First-principles data

AuBr$_6$CuNa$_2$ (P1) / r2SCAN+rVV10 / energy relative to competing phases 79 meV per atom / E$_{coh}$ 2.72 eV/atom
Pt$_2$Rb$_3$S$_{10}$Sc$_3$ (Cm) / r2SCAN+rVV10 / energy relative to competing phases 21 meV per atom / E$_{coh}$ 4.71 eV/atom
F$_4$LaRb (I4$_1$/amd) / r2SCAN meta-GGA / energy relative to competing phases 39 meV per atom
AgHgSSbSe$_2$ (Cmc2$_1$) / r2SCAN+rVV10 / energy relative to competing phases 68 meV per atom
NbXeBr5 (P-1) / r2SCAN+rVV10 / energy relative to competing phases 13 meV per atom / E$_{coh}$ 2.90 eV/atom
brownmillerite AlMnO$_5$Sr$_2$ / r2SCAN+U / energy relative to competing phases 2 meV per atom
Br$_4$MnNi (P2$_1$2$_1$2) / r2SCAN+U+rVV10 / energy relative to competing phases 70 meV per atom
full-Heusler Co$_2$MnSi / DFT (PBE) / energy relative to competing phases -64 meV per atom / E$_{coh}$ 5.06 eV/atom / DOS at the Fermi level 0.32 per eV per atom
Fe$_3$O$_{11}$S$_2$Tl$_2$ (P321) / r2SCAN meta-GGA / energy relative to competing phases 54 meV per atom / DOS at the Fermi level 0.10 per eV per atom
Na$_2$Pb$_4$Pd$_3$ (R$\bar{3}$m) / r2SCAN meta-GGA / energy relative to competing phases 19 meV per atom / E$_{coh}$ 3.12 eV/atom / DOS at the Fermi level 0.44 per eV per atom
Mg$_3$Ni$_4$O$_8$ (R$\bar{3}$m) / r2SCAN+U / energy relative to competing phases 9 meV per atom
Mn$_5$Ni$_2$O$_{12}$ (P$\bar{1}$) / DFT (PBE) / energy relative to competing phases 26 meV per atom / E$_{coh}$ 4.98 eV/atom